Calculated properties

When Zr substituting for Bi in Y2BiO2 [I4/mmm] (1 in 5) is calculated with r2SCAN+SOC, the average DOS within approximately ±0.4 eV of the Fermi level is 0.266 states/eV per atom.
We ran HSE12s on a neutral vacant germanium site (Va_Ge) (site 4 of 6) in Sn3Ge7Si2 [C2] (cell size N_atoms = 36) and found that its average DOS within approximately ±0.4 eV of the Fermi level is 0.137 states/eV per atom.